monoclinic FeBa2TlO5 [C2/c, No. 15] | r2SCAN+U | shear modulus: 35 GPa | Young's modulus: 91 GPa
monoclinic CrP2O7 [P21/c, No. 14] | r2SCAN+U | Debye mean of the sound speeds: 4.17 km/s | highest sound speed in any direction: 8.01 km/s | lowest sound speed in any direction: 2.50 km/s | acoustic impedance of a polycrystal: 21.1 MRayl | least lattice thermal conductivity at 300 K by Cahill's model: 1.24 W/(m K)
tetragonal ordered Mg0.8Cd0.2Te [I-4, No. 82] | HSEsol (remark: without LO-TO splitting) | top optical phonon: 267 cm⁻¹
leucophane (BeCaNaSi2O6F) | at 0 K, r2SCAN | largest clamped Pockels coefficient r: 0.20 pm/V | largest clamped n³r over the permittivity along the field: 0.14 pm/V | clamped n³r in the best direction: 0.83 pm/V
Ti3Ta2C4 [C2/m], (001) surface | r2SCAN | surface energy: 2.70 J/m²
ilmenite-type CuVO3 [R-3] | HSE06 | energy of formation: -1.74 eV per atom
triclinic Ni2AgSeO6 [P1, No. 1] | r2SCAN+U (remark: the magnetic order is undecided) | largest atomic moment: 1.69 μB | magnetisation: 0.11 T | lead of parallel spins over the best other order: -34 meV per magnetic atom
tetragonal MnZr5Sb2 [I4/mcm, No. 140] | r2SCAN | largest atomic moment: 3.53 μB | magnetisation: 0.00 T | size of the spin polarisation at Fermi level: 0.00 % | lead of parallel spins over the best other order: -39 meV per magnetic atom
orthorhombic AlZr2Si2 [Immm, No. 71] | r2SCAN | net moment: 0.00 μB per atom
monoclinic BiSbTe3 [P2/m, No. 10] | HSE06+D3 | net moment: 0.00 μB per atom
monoclinic Sc2GeTe4 [C2/m, No. 12] | r2SCAN+rVV10 | highest zone-centre line's slope with pressure: 5.80 cm⁻¹ per GPa | highest zone-centre line's Grüneisen parameter: 0.93 | highest Raman-active line's slope with pressure: 5.38 cm⁻¹ per GPa | least Grüneisen parameter of a zone-centre line above 50 cm⁻¹: 0.63 | bulk modulus under hydrostatic pressure: 40 GPa | highest vibration at Γ, without the longitudinal shift: 248 cm⁻¹
tetragonal SnIn2ZnN4 [I-42m, No. 121] | HSE06 | computed least direct gap: 0.80 eV
rhombohedral Bi4SeS2 [R-3m, No. 166] | HSE06 | computed band gap: 0.00 eV
orthorhombic BaSi2 [Pnma] | PBEsol, with the gap widened to HSE06's | electronic permittivity with the gap widened to HSE06's: 10.7 | static permittivity with the gap widened to HSE06's: 19.1
monoclinic PaCF [C2/m, No. 12] | r2SCAN | shear modulus: 68 GPa | Young's modulus: 173 GPa
tetragonal Cu4CsSe3 [P4/mmm, No. 123] | PBEsol | bulk modulus: 46 GPa
monoclinic PtCu2Y2Sr2BaO10 [Cm, No. 8] | HSE06, on the structure from r2SCAN+U | electronic permittivity: 4.19
cubic Ru6Nb2B [Fm-3m, No. 225] | r2SCAN | density: 10.81 g/cm³ | energy above competing phases: 6 meV/atom | cohesive energy: 6.64 eV/atom | states at Fermi level: 0.67 per eV per atom
monoclinic C14Cl2F8 [P21/c, No. 14] | BSE on r2SCAN | linear dichroism of the C K edge: 5.30 Mb | depth of the C K edge's first peak under the conduction band by the Bethe-Salpeter equation: 1.8 eV
monoclinic Al2GaN3 [Cm, No. 8] | HSE06 | energy of formation: -1.19 eV per atom
(12-35) rhombohedral Zr7Ba2O16 surface [R-3, No. 148] | r2SCAN | surface energy: 1.06 J/m²
rhombohedral Ag3K2RbP2 [R-3m, No. 166] | r2SCAN+rVV10 | net moment: 0.00 μB per atom
orthorhombic GaSc2As [Cmcm, No. 63] | r2SCAN | bulk modulus: 84 GPa
hexagonal CoMn3Nb2 [P63/mmc, No. 194], j: 0.97, double counting: fixed, bands: r2scan, kelvin: 600 | r2SCAN+DMFT at 600 K with J = 0.97 eV and a fixed double counting, paramagnetic, with an assumed rate for phonons | paramagnet's resistivity at 600 K by DMFT: 103 μΩ cm
monoclinic NbGaO4 [C2/m, No. 12] | HSE06 | computed least direct gap: 5.53 eV | computed band gap with spin-orbit coupling: 5.22 eV | density: 5.07 g/cm³ | energy above competing phases: -14 meV/atom
ilmenite-type TiZnO3, gap: HSE06, wavelength: 589, thickness: 500 | r2SCAN with independent particles and HSE06's gap, where absorption reaches 1 per μm (remark: by direct transitions alone, 0.12 eV above the indirect gap) | photon energy at which absorption reaches 1 per μm: 4.98 eV
Ga5Lu3O12 garnet | r2SCAN | energy of formation: -2.79 eV per atom
cubic ordered Mg0.25Cd0.75Se [P-43m, No. 215] | HSE06 | computed band gap: 2.00 eV
Zn2Sn2SbP3 [C2], temperature: 300, mass of: Sb, mass: 31.0 | Boltzmann equation in r2SCAN+rVV10, with Sb's mass set to 31 | mean lattice thermal conductivity at 300 K by the Boltzmann equation in r2SCAN, with one element's mass changed: 27.75 W/(m K) | lattice thermal conductivity in its best direction at 300 K by the Boltzmann equation in r2SCAN, with one element's mass changed: 29.21 W/(m K) | lattice thermal conductivity in its worst direction at 300 K by the Boltzmann equation in r2SCAN, with one element's mass changed: 26.04 W/(m K) | ratio of the best direction's lattice thermal conductivity to the worst's at 300 K by the Boltzmann equation in r2SCAN, with one element's mass changed: 1.12 | mean lattice thermal conductivity with one isotope of each element at 300 K by the Boltzmann equation in r2SCAN, with one element's mass changed: 31.04 W/(m K) | mean width of the phonons, as a share of their frequency, at 300 K by the Boltzmann equation in r2SCAN, with one element's mass changed: 0.41 %
hexagonal LaHBr2 [P63/mmc, No. 194] | r2SCAN+rVV10 | bulk modulus: 26 GPa
K2NiF4-type SnBa2O4 | r2SCAN | net moment: 0.00 μB per atom
cubic V2Ca3Si3O12 [Ia-3d, No. 230] | r2SCAN+U | computed band gap: 1.35 eV